Relaxed structures from a DFT study of these cases:
- a C dangling bond (backed by three Si) with added SH near the interface of SiO2 on the polar faces of 4H-SiC
- a C dangling bond (backed by three Si) near the interface of SiO2 on the polar faces of 4H-SiC

They can include metastable forms and reference structures, such as a clean host or a free molecule. Learned potentials proposed many of the starting structures, and made any amorphous part.

A periodic cell (C91H8O63SSi120, charge +3, net moment 1 μB), relaxed in r2SCAN:
283
Lattice="11.0972 0 0 -0.4268 11.089 0 -0.8096 0.6209 25.9901" pbc="T T T"
C 4.06 4.668 0.489
C 4.932 1.664 0.649
C 3.151 7.658 0.558
C 7.95 1.088 0.736
C 0.975 5.33 0.733
C 6.162 6.904 0.689
C 8.271 9.089 0.697
C 2.298 10.599 0.738
C 10.841 0.177 0.764
C 1.881 2.422 0.758
C 9.998 3.108 0.789
C 7.033 3.938 0.773
C 9.194 6.119 0.777
C 5.287 9.857 0.778
C 0.129 8.335 0.874
Si 3.626 2.933 1.223
Si 2.767 5.883 1.155
Si 5.732 5.173 1.281
Si 7.846 7.378 1.333
Si 4.87 8.122 1.306
Si 1.932 8.865 1.347
Si 7.012 10.372 1.268
Si 1.452 0.707 1.381
Si 6.583 2.219 1.35
Si 0.598 3.605 1.392
Si 8.73 4.352 1.397
Si 9.936 9.595 1.41
Si 4.023 11.083 1.357
Si 9.618 1.419 1.499
Si -0.229 6.574 1.497
C 2.748 5.877 3.116
C 6.589 2.187 3.237
C 3.616 2.93 3.159
C 5.724 5.146 3.188
C 7.877 7.353 3.22
C 4.869 8.102 3.2
C 1.901 8.834 3.227
C 7.026 10.349 3.19
C 4.025 11.068 3.239
C 1.464 0.701 3.262
C 9.594 1.427 3.335
C 0.613 3.639 3.268
C 8.731 4.398 3.264
C -0.226 6.595 3.318
C 9.992 9.564 3.275
Si 5.301 3.423 3.841
Si 2.338 4.157 3.819
Si 4.445 6.374 3.818
Si 6.583 8.605 3.826
Si 6.16 0.464 3.86
Si 3.179 1.213 3.858
Si 0.204 1.926 3.927
Si 8.288 2.669 3.894
Si 10.438 4.863 3.911
Si 7.428 5.632 3.852
Si 1.503 7.101 3.858
Si 9.57 7.843 3.896
Si 3.608 9.34 3.864
Si 0.616 10.065 3.884
Si 8.711 10.794 3.909
C 5.308 3.407 5.744
C 2.34 4.151 5.736
C 7.438 5.623 5.746
C 4.45 6.368 5.725
C 6.586 8.59 5.73
C 6.165 0.443 5.755
C 3.18 1.198 5.762
C 0.197 1.921 5.802
C 8.292 2.659 5.775
C 10.438 4.872 5.783
C 1.493 7.098 5.751
C 9.581 7.834 5.775
C 3.605 9.328 5.758
C 0.621 10.054 5.777
C 8.719 10.783 5.787
Si 1.481 0.692 6.41
Si 9.575 1.423 6.396
Si 6.581 2.161 6.382
Si 3.611 2.915 6.391
Si 0.638 3.65 6.392
Si 8.722 4.385 6.381
Si 5.727 5.134 6.363
Si 2.763 5.866 6.387
Si -0.217 6.602 6.379
Si 7.861 7.352 6.366
Si 4.883 8.089 6.372
Si 1.908 8.821 6.395
Si 10.01 9.557 6.405
Si 7.01 10.301 6.399
Si 4.035 11.049 6.394
C 5.722 5.132 8.248
C 7.858 7.354 8.243
C 1.476 0.691 8.3
C 9.572 1.413 8.271
C 6.577 2.146 8.267
C 3.61 2.906 8.292
C 0.641 3.649 8.273
C 8.725 4.379 8.259
C 2.757 5.862 8.285
C -0.214 6.603 8.255
C 4.883 8.084 8.268
C 1.905 8.817 8.285
C 10.008 9.558 8.289
C 7.01 10.299 8.292
C 4.031 11.041 8.292
Si 9.162 6.133 8.839
Si 7.872 0.933 8.931
Si 1.911 2.416 8.941
Si 10.036 3.125 8.87
Si 6.988 3.873 8.85
Si 4.033 4.624 8.931
Si 1.055 5.365 8.927
Si 6.163 6.848 8.899
Si 3.19 7.582 8.929
Si 0.199 8.319 8.915
Si 8.297 9.063 8.915
Si 5.308 9.799 8.933
Si 2.332 10.539 8.928
Si -0.663 11.284 8.925
Si 4.882 1.667 8.953
C 10.05 3.105 10.737
C 6.978 3.861 10.7
C 9.159 6.134 10.686
C 7.875 0.935 10.839
C 1.905 2.425 10.843
C 4.034 4.624 10.836
C 1.05 5.357 10.833
C 6.162 6.843 10.793
C 3.19 7.581 10.832
C 0.19 8.309 10.802
C 8.293 9.058 10.806
C 5.306 9.796 10.835
C 2.323 10.537 10.812
C -0.673 11.29 10.813
C 4.876 1.664 10.879
Si 8.712 4.381 11.125
Si 1.465 0.693 11.434
Si 5.761 5.112 11.414
Si -0.265 6.578 11.424
Si 7.872 7.318 11.411
Si 1.889 8.816 11.444
Si 10.004 9.56 11.423
Si 9.577 1.439 11.492
Si 6.598 2.179 11.48
Si 3.595 2.919 11.529
Si 0.598 3.641 11.489
Si 2.757 5.862 11.484
Si 4.894 8.076 11.489
Si 7.014 10.294 11.465
Si 4.013 11.013 11.503
C 8.753 4.325 12.848
C 1.479 0.682 13.281
C 5.823 5.079 13.287
C -0.284 6.535 13.318
C 7.906 7.267 13.297
C 1.878 8.799 13.309
C 10.017 9.56 13.286
C 7.025 10.276 13.343
C 6.62 2.174 13.407
C 0.568 3.629 13.425
C 2.786 5.863 13.382
C 4.923 8.055 13.42
C 4.018 10.979 13.412
C 9.585 1.449 13.459
C 3.585 2.926 13.479
Si 7.633 5.444 13.835
Si 8.349 2.882 13.926
Si 10.194 4.801 13.89
Si 1.416 7.082 13.934
Si 9.594 7.82 13.882
Si 0.615 10.053 13.916
Si 6.165 0.422 13.993
Si 3.162 1.153 13.993
Si 0.226 1.88 14.031
Si 5.346 3.417 14.001
Si 4.553 6.303 13.962
Si 6.659 8.529 13.996
Si 8.725 10.775 13.978
Si 2.242 4.202 14.08
Si 3.552 9.217 14.069
C 8.709 4.421 15.176
H 1.248 7.156 15.377
O 9.537 7.94 15.504
O 6.057 0.374 15.595
O 2.961 1.026 15.614
O 5.519 3.626 15.62
O 4.801 6.157 15.578
O 6.987 8.546 15.616
O 0.668 10.219 15.551
O 8.728 10.501 15.6
O 0.442 1.669 15.675
O 1.968 4.476 15.68
O 3.324 8.915 15.668
Si 8.48 8.989 16.179
Si 1.535 0.546 16.255
H 8.684 4.465 16.262
Si 5.18 4.907 16.564
H 10.427 1.765 17.137
Si 2.378 5.111 17.133
O 2.42 6.725 17.106
Si 3.076 8.213 17.139
Si 6.238 0.674 17.165
O 7.464 1.712 17.297
O 3.861 4.547 17.416
O 4.898 1.375 17.744
O 6.263 5.265 17.694
O 8.739 8.898 17.739
O 4.542 8.125 17.793
O 1.223 11.492 17.843
O 6.101 10.329 17.87
O 10.022 1.464 17.96
O 2.087 9.089 18.064
O 1.482 4.532 18.345
Si 8.605 2.076 18.387
O 8.702 3.698 18.518
O 8.926 6.397 18.703
Si 5.575 9.007 18.659
Si 1.458 10.296 18.942
Si 8.376 7.902 18.963
Si 4.543 2.148 19.128
O 6.766 8.003 19.086
O 2.967 2.491 19.18
Si 5.865 4.986 19.29
O 5.454 3.43 19.396
Si 8.684 4.993 19.496
Si 1.872 3.578 19.617
O 0.02 9.981 19.592
O 8.153 1.346 19.762
H 4.819 5.88 19.775
O 4.822 9.513 19.98
O 0.505 2.893 20.157
O 7.217 5.147 20.166
O 2.461 10.62 20.19
O 4.938 1.115 20.299
O 9.064 8.477 20.295
O 9.783 4.768 20.654
Si 4.019 10.718 20.67
Si 10.096 9.614 20.782
O 2.493 4.434 20.874
Si 8.655 1.059 21.264
Si -0.528 3.489 21.268
O 9.235 10.871 21.328
O 1.107 6.502 21.581
O 9.52 2.358 21.724
O -0.122 8.932 21.98
Si 1.683 5.07 22.12
O 7.328 0.843 22.194
O 4.466 10.622 22.228
O 0.411 4.094 22.473
Si 0.365 7.526 22.567
Si 5.577 11.491 23.034
O 10.134 6.745 23.171
O 2.526 5.349 23.476
O 1.486 7.799 23.735
O 5.203 1.566 23.791
O 8.772 4.53 24.096
O 9.767 2.182 24.335
O 4.29 3.75 24.298
O 5.027 6.103 24.271
O 6.772 8.276 24.312
O 4.071 8.413 24.281
O 2.282 10.168 24.277
O 6.074 10.649 24.32
O 8.618 10.594 24.319
O -0.028 11.419 24.308
O 2.634 1.67 24.378
Si 9.649 5.864 24.424
Si 3.696 5.191 24.58
Si 4.116 2.238 24.741
Si 2.522 8.626 24.66
Si 5.367 7.592 24.804
Si 7.298 9.762 24.828
Si 10.032 0.688 24.878
Si 1.477 11.41 24.874
Si 8.746 3.202 25.053
S -0.692 8.743 25.141
H 0.109 7.669 25.167
O 7.423 2.186 25.331
O -0.062 5.646 25.296
O 8.616 6.778 25.352
H 0.982 3.056 25.654
H 6.249 4.538 25.668
H 4.457 10.498 25.676

A periodic cell (C91H8O63SSi120, charge +2, net moment 2 μB), relaxed in r2SCAN:
283
Lattice="11.0972 0 0 -0.4268 11.089 0 -0.8096 0.6209 25.9901" pbc="T T T"
C 4.061 4.667 0.491
C 3.151 7.657 0.562
C 7.95 1.087 0.742
C 4.934 1.663 0.652
C 0.976 5.329 0.739
C 6.162 6.902 0.692
C 8.271 9.088 0.7
C 2.299 10.598 0.742
C 10.842 0.175 0.767
C 1.882 2.421 0.761
C 9.999 3.107 0.792
C 7.034 3.937 0.776
C 9.193 6.118 0.782
C 5.289 9.855 0.781
C 0.129 8.333 0.879
Si 3.627 2.931 1.229
Si 2.767 5.881 1.161
Si 5.734 5.171 1.288
Si 7.847 7.375 1.339
Si 4.871 8.121 1.312
Si 7.014 10.371 1.275
Si 1.453 0.705 1.387
Si 6.587 2.217 1.356
Si 0.601 3.603 1.397
Si 8.731 4.35 1.403
Si 1.933 8.864 1.354
Si 9.937 9.593 1.416
Si 4.025 11.081 1.363
Si 9.618 1.418 1.503
Si -0.229 6.57 1.502
C 2.749 5.876 3.118
C 6.589 2.187 3.24
C 3.617 2.93 3.161
C 5.724 5.145 3.19
C 7.877 7.353 3.223
C 4.869 8.102 3.203
C 1.902 8.833 3.231
C 7.026 10.348 3.193
C 4.026 11.067 3.241
C 1.464 0.701 3.264
C 9.594 1.426 3.337
C 0.613 3.638 3.27
C 8.732 4.397 3.268
C -0.226 6.595 3.321
C 9.992 9.563 3.277
Si 5.303 3.421 3.845
Si 2.339 4.154 3.823
Si 4.447 6.372 3.822
Si 6.584 8.604 3.83
Si 6.162 0.463 3.864
Si 3.181 1.212 3.862
Si 0.205 1.924 3.93
Si 8.289 2.667 3.898
Si 10.439 4.861 3.915
Si 7.43 5.63 3.856
Si 1.504 7.099 3.863
Si 9.571 7.841 3.9
Si 3.609 9.339 3.868
Si 0.617 10.063 3.889
Si 8.712 10.792 3.913
C 5.308 3.407 5.746
C 2.339 4.151 5.737
C 7.438 5.623 5.748
C 4.45 6.369 5.727
C 6.586 8.59 5.732
C 6.164 0.443 5.756
C 3.18 1.199 5.764
C 0.196 1.922 5.803
C 8.292 2.66 5.777
C 10.438 4.872 5.785
C 1.492 7.098 5.753
C 9.58 7.834 5.777
C 3.604 9.328 5.761
C 0.62 10.054 5.779
C 8.718 10.783 5.789
Si 1.48 0.693 6.412
Si 9.574 1.423 6.398
Si 6.58 2.163 6.384
Si 3.61 2.917 6.393
Si 0.637 3.651 6.393
Si 8.72 4.386 6.383
Si 5.725 5.136 6.365
Si 2.762 5.867 6.389
Si -0.219 6.604 6.381
Si 7.859 7.353 6.369
Si 4.882 8.09 6.374
Si 1.906 8.822 6.397
Si 10.008 9.559 6.407
Si 7.009 10.302 6.401
Si 4.033 11.051 6.396
C 5.723 5.132 8.249
C 7.858 7.353 8.244
C 1.476 0.691 8.301
C 9.572 1.413 8.271
C 6.577 2.147 8.268
C 3.61 2.906 8.292
C 0.641 3.649 8.272
C 8.725 4.379 8.26
C 2.757 5.862 8.286
C -0.215 6.603 8.256
C 4.884 8.084 8.269
C 1.905 8.817 8.286
C 10.008 9.557 8.29
C 7.01 10.3 8.293
C 4.031 11.04 8.292
Si 6.987 3.875 8.85
Si 9.16 6.134 8.838
Si 7.871 0.935 8.929
Si 1.909 2.418 8.939
Si 10.035 3.127 8.868
Si 4.032 4.626 8.93
Si 1.053 5.366 8.925
Si 6.162 6.849 8.899
Si 3.188 7.584 8.927
Si 0.197 8.32 8.914
Si 8.295 9.065 8.914
Si 5.306 9.801 8.932
Si 2.33 10.54 8.927
Si -0.665 11.285 8.923
Si 4.88 1.668 8.951
C 10.049 3.106 10.733
C 6.979 3.861 10.7
C 9.159 6.133 10.686
C 7.874 0.935 10.839
C 1.904 2.424 10.842
C 4.034 4.624 10.835
C 1.05 5.357 10.832
C 6.162 6.843 10.794
C 3.19 7.581 10.832
C 0.19 8.309 10.802
C 8.293 9.058 10.806
C 5.306 9.796 10.835
C 2.323 10.537 10.812
C -0.672 11.289 10.813
C 4.876 1.663 10.878
Si 8.717 4.377 11.121
Si 1.466 0.691 11.43
Si 5.763 5.109 11.41
Si -0.263 6.576 11.419
Si 7.874 7.316 11.407
Si 1.891 8.814 11.439
Si 10.006 9.558 11.419
Si 9.578 1.438 11.484
Si 6.599 2.177 11.475
Si 3.596 2.917 11.522
Si 0.599 3.639 11.482
Si 2.759 5.86 11.478
Si 4.896 8.075 11.484
Si 7.016 10.292 11.46
Si 4.015 11.011 11.497
C 8.748 4.33 12.846
C 1.477 0.682 13.28
C 5.82 5.081 13.286
C -0.285 6.537 13.315
C 7.903 7.27 13.296
C 1.877 8.8 13.308
C 10.015 9.561 13.284
C 7.023 10.277 13.341
C 6.619 2.176 13.404
C 0.565 3.63 13.424
C 2.784 5.864 13.38
C 4.92 8.056 13.419
C 4.017 10.981 13.411
C 9.583 1.451 13.457
C 3.583 2.926 13.476
Si 7.633 5.444 13.827
Si 8.35 2.881 13.916
Si 10.195 4.8 13.882
Si 1.417 7.08 13.925
Si 9.595 7.819 13.874
Si 0.616 10.051 13.908
Si 6.166 0.421 13.983
Si 3.163 1.152 13.984
Si 0.225 1.879 14.021
Si 5.345 3.415 13.991
Si 4.553 6.302 13.953
Si 6.659 8.528 13.987
Si 8.725 10.775 13.969
Si 2.243 4.2 14.069
Si 3.554 9.217 14.059
C 8.711 4.418 15.171
H 1.25 7.155 15.37
O 9.537 7.94 15.5
O 0.669 10.216 15.548
O 6.058 0.376 15.59
O 2.96 1.028 15.61
O 5.514 3.623 15.616
O 4.795 6.158 15.576
O 6.985 8.549 15.613
O 8.728 10.503 15.596
O 0.437 1.666 15.672
O 1.975 4.472 15.676
O 3.327 8.92 15.665
Si 1.535 0.546 16.244
Si 8.479 8.99 16.167
H 8.686 4.462 16.257
Si 5.179 4.907 16.553
H 10.415 1.739 17.113
Si 2.382 5.11 17.123
O 2.421 6.726 17.107
Si 3.076 8.214 17.128
Si 6.234 0.677 17.156
O 7.459 1.716 17.301
O 3.865 4.551 17.419
O 4.895 1.38 17.739
O 6.264 5.262 17.686
O 8.739 8.9 17.731
O 4.539 8.126 17.793
O 1.223 11.491 17.836
O 6.095 10.336 17.871
O 10.021 1.466 17.953
O 2.088 9.087 18.062
O 1.486 4.535 18.34
Si 8.606 2.077 18.383
O 8.702 3.698 18.523
O 8.925 6.398 18.703
Si 5.573 9.01 18.653
Si 1.461 10.298 18.933
Si 8.376 7.906 18.954
Si 4.542 2.15 19.123
O 6.766 8.007 19.081
O 2.966 2.492 19.183
Si 5.862 4.988 19.279
O 5.452 3.432 19.397
Si 8.681 4.996 19.495
Si 1.871 3.583 19.613
O 0.025 9.983 19.592
O 8.159 1.345 19.761
H 4.818 5.883 19.766
O 4.825 9.512 19.981
O 0.502 2.901 20.152
O 7.212 5.152 20.161
O 2.465 10.623 20.182
O 4.941 1.117 20.292
O 9.065 8.481 20.287
O 9.777 4.771 20.657
Si 4.022 10.72 20.666
Si -0.999 9.613 20.78
O 2.492 4.438 20.872
Si 8.658 1.059 21.264
Si -0.529 3.492 21.267
O 9.238 10.87 21.328
O 1.105 6.501 21.584
O 9.522 2.358 21.722
O -0.124 8.927 21.978
Si 1.684 5.071 22.122
O 7.329 0.845 22.191
O 4.467 10.628 22.224
O 0.412 4.093 22.471
Si 0.364 7.524 22.574
Si 5.578 11.493 23.036
O 10.132 6.743 23.175
O 2.529 5.348 23.476
O 1.489 7.798 23.735
O 5.204 1.569 23.789
O 8.776 4.527 24.096
O 9.766 2.181 24.337
O 4.287 3.748 24.297
O 5.024 6.104 24.272
O 6.769 8.278 24.313
O 4.069 8.412 24.284
O 2.278 10.165 24.278
O 6.077 10.648 24.317
O 8.618 10.595 24.321
O -0.027 11.423 24.31
O 2.638 1.665 24.379
Si 9.649 5.863 24.432
Si 3.695 5.19 24.588
Si 4.118 2.237 24.748
Si 2.521 8.625 24.668
Si 5.365 7.592 24.812
Si 7.299 9.761 24.834
Si 10.033 0.688 24.884
Si 1.477 11.408 24.881
Si 8.747 3.201 25.059
S -0.688 8.744 25.147
H 0.108 7.667 25.175
O 7.423 2.187 25.332
O -0.06 5.645 25.297
O 8.61 6.771 25.354
H 0.982 3.054 25.657
H 6.252 4.537 25.671
H 4.457 10.497 25.679

A periodic cell (C91H8O63SSi120), relaxed in r2SCAN:
283
Lattice="11.0972 0 0 -0.4268 11.089 0 -0.8096 0.6209 25.9901" pbc="T T T"
C 4.07 4.673 0.483
C 3.17 7.661 0.576
C 7.963 1.09 0.732
C 4.943 1.668 0.652
C 0.972 5.338 0.711
C 6.175 6.911 0.688
C 8.293 9.101 0.699
C 2.317 10.606 0.74
C 10.855 0.177 0.774
C 1.887 2.429 0.758
C 9.994 3.123 0.795
C 7.04 3.939 0.786
C 9.183 6.094 0.807
C 5.302 9.86 0.781
C 0.16 8.341 0.865
Si 2.757 5.889 1.139
Si 3.632 2.939 1.224
Si 5.744 5.178 1.282
Si 7.869 7.376 1.329
Si 4.88 8.124 1.31
Si 1.911 8.857 1.32
Si 7.034 10.372 1.268
Si 1.464 0.711 1.383
Si 6.601 2.222 1.351
Si 0.6 3.623 1.383
Si 8.732 4.367 1.432
Si 9.969 9.581 1.416
Si 4.036 11.082 1.361
Si 9.628 1.426 1.498
Si -0.225 6.601 1.452
C 2.747 5.878 3.107
C 6.594 2.185 3.238
C 3.621 2.934 3.157
C 5.727 5.149 3.188
C 7.88 7.357 3.221
C 4.874 8.105 3.201
C 1.9 8.838 3.215
C 7.031 10.35 3.191
C 4.03 11.069 3.239
C 1.47 0.705 3.261
C 9.597 1.428 3.334
C 0.614 3.643 3.263
C 8.727 4.385 3.293
C -0.234 6.596 3.296
C 9.993 9.57 3.284
Si 5.309 3.423 3.839
Si 2.339 4.159 3.814
Si 4.444 6.375 3.813
Si 1.494 7.102 3.841
Si 6.589 8.605 3.826
Si 6.166 0.462 3.861
Si 3.185 1.214 3.857
Si 0.208 1.929 3.923
Si 8.292 2.664 3.905
Si 10.439 4.869 3.906
Si 7.434 5.633 3.856
Si 9.576 7.841 3.891
Si 3.604 9.337 3.857
Si 0.62 10.063 3.881
Si 8.718 10.794 3.91
C 5.311 3.409 5.742
C 2.341 4.152 5.73
C 7.438 5.626 5.748
C 4.45 6.37 5.722
C 1.49 7.1 5.74
C 6.587 8.592 5.731
C 6.165 0.444 5.754
C 3.182 1.201 5.76
C 0.198 1.923 5.798
C 8.293 2.656 5.782
C 10.441 4.874 5.78
C 9.582 7.835 5.773
C 3.604 9.329 5.754
C 0.622 10.056 5.775
C 8.719 10.785 5.787
Si 1.48 0.695 6.407
Si 9.576 1.422 6.396
Si 6.581 2.163 6.383
Si 3.611 2.92 6.387
Si 0.639 3.653 6.386
Si 8.723 4.387 6.379
Si 5.726 5.138 6.362
Si 2.76 5.87 6.379
Si -0.219 6.604 6.375
Si 7.861 7.355 6.366
Si 4.882 8.092 6.368
Si 1.906 8.822 6.389
Si 10.008 9.559 6.402
Si 7.01 10.304 6.399
Si 4.034 11.051 6.391
C 5.724 5.133 8.246
C 7.86 7.354 8.242
C 1.477 0.691 8.296
C 9.575 1.413 8.267
C 6.578 2.147 8.266
C 3.611 2.907 8.287
C 0.643 3.648 8.264
C 8.727 4.379 8.256
C 2.757 5.862 8.28
C -0.214 6.603 8.251
C 4.884 8.084 8.265
C 1.905 8.817 8.28
C 10.01 9.557 8.286
C 7.011 10.3 8.29
C 4.032 11.04 8.288
Si 6.989 3.878 8.846
Si 9.16 6.134 8.834
Si 7.871 0.937 8.923
Si 4.88 1.671 8.944
Si 1.908 2.421 8.931
Si 10.037 3.127 8.86
Si 4.031 4.628 8.922
Si 1.051 5.366 8.916
Si 6.161 6.851 8.894
Si 3.187 7.585 8.92
Si 0.196 8.321 8.907
Si 8.295 9.066 8.909
Si 5.306 9.803 8.927
Si 2.329 10.541 8.92
Si -0.666 11.286 8.916
C 10.048 3.108 10.721
C 6.981 3.861 10.697
C 9.16 6.131 10.684
C 7.875 0.935 10.835
C 1.905 2.422 10.837
C 4.035 4.622 10.831
C 1.05 5.356 10.826
C 6.163 6.842 10.792
C 3.191 7.58 10.826
C 0.191 8.309 10.798
C 8.294 9.057 10.803
C 5.307 9.796 10.832
C 2.324 10.536 10.809
C -0.671 11.287 10.809
C 4.877 1.663 10.874
Si 8.729 4.367 11.116
Si 1.47 0.687 11.419
Si 5.768 5.105 11.401
Si -0.259 6.573 11.407
Si 7.879 7.311 11.398
Si 1.895 8.811 11.428
Si 10.011 9.555 11.408
Si 7.02 10.289 11.45
Si 9.584 1.436 11.467
Si 6.603 2.175 11.463
Si 3.598 2.912 11.508
Si 0.601 3.633 11.465
Si 2.762 5.856 11.464
Si 4.899 8.071 11.473
Si 4.018 11.008 11.487
C 8.735 4.343 12.841
C 1.474 0.682 13.276
C 5.812 5.085 13.283
C -0.287 6.539 13.308
C 7.899 7.275 13.294
C 1.877 8.801 13.303
C 10.013 9.563 13.278
C 7.021 10.28 13.338
C 6.616 2.178 13.398
C 0.561 3.63 13.418
C 2.78 5.864 13.371
C 4.917 8.057 13.416
C 4.016 10.983 13.409
C 9.58 1.455 13.45
C 3.58 2.925 13.471
Si 7.633 5.444 13.815
Si 8.352 2.884 13.901
Si 10.192 4.798 13.867
Si 4.551 6.301 13.939
Si 1.417 7.078 13.909
Si 9.594 7.818 13.859
Si 0.616 10.048 13.895
Si 6.168 0.423 13.97
Si 3.16 1.15 13.975
Si 0.224 1.878 14.006
Si 5.344 3.415 13.975
Si 2.243 4.197 14.049
Si 6.659 8.528 13.975
Si 3.555 9.216 14.045
Si 8.726 10.776 13.954
C 8.716 4.413 15.167
H 1.255 7.154 15.356
O 9.538 7.939 15.491
O 0.668 10.208 15.541
O 6.063 0.385 15.584
O 2.954 1.024 15.608
O 5.507 3.619 15.608
O 4.784 6.159 15.57
O 6.983 8.551 15.609
O 8.728 10.503 15.588
O 0.43 1.659 15.667
O 1.983 4.469 15.665
O 3.33 8.923 15.663
Si 1.528 0.538 16.234
Si 8.48 8.989 16.153
H 8.697 4.453 16.253
Si 5.175 4.906 16.537
Si 6.226 0.683 17.147
H 10.394 1.718 17.081
Si 2.383 5.108 17.108
O 2.424 6.724 17.107
Si 3.078 8.214 17.118
O 7.447 1.72 17.32
O 3.867 4.552 17.417
O 4.882 1.383 17.731
O 6.262 5.263 17.673
O 8.743 8.894 17.721
O 4.536 8.13 17.799
O 1.207 11.473 17.833
O 10.017 1.467 17.936
O 6.087 10.342 17.868
O 2.089 9.078 18.063
O 1.48 4.532 18.321
Si 8.608 2.075 18.387
O 8.703 3.697 18.525
O 8.929 6.393 18.706
Si 5.575 9.014 18.652
Si 8.383 7.905 18.947
Si 1.464 10.289 18.936
Si 4.537 2.154 19.116
O 6.772 8.012 19.074
O 2.963 2.504 19.192
Si 5.862 4.989 19.263
O 5.452 3.434 19.385
Si 8.683 4.991 19.501
Si 1.864 3.6 19.609
O 0.05 9.955 19.636
O 8.181 1.348 19.77
H 4.819 5.885 19.751
O 4.84 9.517 19.988
O 0.501 2.908 20.15
O 7.207 5.153 20.151
O 2.481 10.628 20.17
O 4.948 1.122 20.28
O 9.074 8.47 20.281
O 9.771 4.753 20.665
Si 4.034 10.727 20.669
O 2.477 4.483 20.849
Si -0.991 9.587 20.814
Si 8.665 1.048 21.279
Si -0.523 3.486 21.287
O 9.237 10.853 21.325
O 1.086 6.528 21.639
O 9.544 2.337 21.741
O -0.168 8.907 22.047
Si 1.685 5.095 22.128
O 7.318 0.836 22.175
O 4.463 10.643 22.227
O 0.439 4.082 22.467
Si 0.304 7.494 22.674
O 10.058 6.666 23.132
Si 5.593 11.475 23.06
O 2.563 5.349 23.461
O 5.235 1.563 23.81
O 1.419 7.761 23.833
O 8.813 4.461 24.003
O 4.299 3.745 24.289
O 5.05 6.103 24.269
O 6.79 8.281 24.307
O 4.047 8.38 24.283
O 2.247 10.131 24.279
O 6.077 10.6 24.314
O 8.543 10.778 24.25
O -0.01 11.431 24.31
O 2.672 1.647 24.36
O 9.863 2.233 24.383
Si 9.588 5.843 24.442
H -0.316 9.591 24.492
Si 3.72 5.194 24.587
Si 2.496 8.591 24.698
Si 4.139 2.238 24.756
Si 5.382 7.601 24.807
Si 7.368 9.765 24.827
Si 10.046 0.723 24.897
Si 1.499 11.407 24.888
Si 8.774 3.216 25.052
S -1.026 8.647 25.126
O 7.46 2.18 25.32
O -0.103 5.644 25.284
O 8.401 6.492 25.36
H 0.985 3.061 25.654
H 6.285 4.551 25.682
H 4.471 10.494 25.679
